Simulation summary

DFT (r2SCAN) run on F₃IK₂Pd (Amm2) finished: magnetic moment = 0.0 μB per atom
DFT (r2SCAN) run on HgSr₂ (P4/mmm) finished: magnetic moment = 0.0 μB per atom